Calculated properties

According to r²SCAN, tetragonal Sc2CuC (P4/nmm) has a net magnetization of 0.00 Bohr magnetons per atom. According to HSE06+D3, monoclinic PdCO3 (P2_1/m) has a net magnetization of 0.00 Bohr magnetons per atom. According to r2SCAN+rVV10, monoclinic CdZnGa3As3Se2 (C2) has a net magnetization of 0.00 Bohr magnetons per atom. At the r²SCAN level, orthorhombic Ag2Te2O7 (Imma) shows a net magnetization of 0.00 Bohr magnetons per atom. At the r2SCAN+rVV10 level, orthorhombic Rb2ZnBeFeTe4 (I222) shows a net magnetization of 0.00 Bohr magnetons per atom. According to r2SCAN+rVV10, rhombohedral Ca2Be2As2S (R-3m) has a net magnetization of 0.00 Bohr magnetons per atom. At the r²SCAN level, monoclinic NaSrCaInO4 (P2/m) shows a net magnetization of 0.00 Bohr magnetons per atom. At the GGA-PBEsol level, monoclinic Au2SiSe3 (Cc) shows a net magnetization of 0.00 Bohr magnetons per atom. According to r²SCAN, cubic Ba2IrO6 (Fm-3m) has a net magnetization of 0.09 Bohr magnetons per atom. At the r2SCAN+rVV10 level, monoclinic Li2HgS2 (C2/m) shows a net magnetization of 0.00 Bohr magnetons per atom. According to r²SCAN, tetragonal Al8Ge (I4/mmm) has a net magnetization of 0.00 Bohr magnetons per atom. According to r²SCAN, Zr6IrTe2 (P-62m) has a net magnetization of 0.00 Bohr magnetons per atom. According to r²SCAN, CuInZrS3 (Cmcm) has a net magnetization of 0.00 Bohr magnetons per atom. According to r²SCAN, Ta4Pd (Fmmm) has a net magnetization of 0.00 Bohr magnetons per atom. According to r²SCAN, monoclinic CoGa5O9 (C2/m) has a net magnetization of 0.00 Bohr magnetons per atom. At the r²SCAN level, rhombohedral Ta26C27 (R-3m) shows a net magnetization of 0.00 Bohr magnetons per atom. According to DFT-LDA, rhombohedral Sc2ZrWRu4 (R-3m) has a net magnetization of 0.00 Bohr magnetons per atom. At the HSE level, tetragonal LiCuZnGeS4 (I-4) shows a net magnetization of 0.00 Bohr magnetons per atom. At the r2SCAN+rVV10 level, tetragonal Y5GaTe4 (I4/m) shows a net magnetization of 0.00 Bohr magnetons per atom. At the r2SCAN+rVV10 level, Rh3Pt3Sn2Bi4 (P-3m1) shows a net magnetization of 0.00 Bohr magnetons per atom. At the r²SCAN level, cubic K2ZnSnO3 (P2_13) shows a net magnetization of 0.00 Bohr magnetons per atom. According to r²SCAN, MgZn7O8 (P3m1) has a net magnetization of 0.00 Bohr magnetons per atom. At the r²SCAN level, tetragonal Ni2CuZn2Pb (P4/nmm) shows a net magnetization of 0.00 Bohr magnetons per atom. According to r²SCAN, Ga2AlN3 (I-4m2) has a net magnetization of 0.00 Bohr magnetons per atom. At the r2SCAN+rVV10 level, NaAlP2S6 (C2) shows a net magnetization of 0.00 Bohr magnetons per atom. At the r²SCAN level, monoclinic Nb3WIr2Pt6 (C2) shows a net magnetization of 0.00 Bohr magnetons per atom. According to r²SCAN, monoclinic Ca3LaHf4O12 (Pm) has a net magnetization of 0.00 Bohr magnetons per atom. At the r²SCAN level, tetragonal SrSiAs2 (I-42d) shows a net magnetization of 0.00 Bohr magnetons per atom. According to HSE, high-pressure clinoenstatite (MgSiO3) has a net magnetization of 0.00 Bohr magnetons per atom. At the r2SCAN+rVV10 level, trigonal TaMoTeF15 (P-3) shows a net magnetization of 0.00 Bohr magnetons per atom. At the HSEsol level, Li2SeBr6 (P42/mnm) shows a net magnetization of 0.00 Bohr magnetons per atom. According to r²SCAN, triclinic Ca4NiHf3O12 (P-1) has a net magnetization of 0.00 Bohr magnetons per atom.